We ran DFT-PBE on LiBiS2 in I41/amd and found that its atomic volume is 21.9 Å³/atom.